With DFT-r2SCAN, we obtain for NaCoAlF6 (P321) a largest spin moment on one atom of 2.790 μB.
Calculations on HfNbTi<sub>2</sub>O<sub>8</sub> (Cmm2, No. 35) (+3% shear strain between [100] and [001]) with DFT-PBEsol yield a largest spin moment on one atom of 0.219 μB, an energy relative to the unstrained cell of 3.653 meV/atom and a shear stress of 3.464 GPa.
With DFT-r2SCAN, we obtain for Na7Co3V2O12 (C2) a largest spin moment on one atom of 2.650 μB.
With DFT-PBE, we obtain for NaTmO<sub>2</sub> (I4<sub>1</sub>/amd, No. 141) (-3% biaxial strain in the (001) plane) a largest spin moment on one atom of 1.826 μB, an energy relative to the unstrained cell of 19.27 meV/atom and a mean in-plane stress, positive in tension of -7.690 GPa.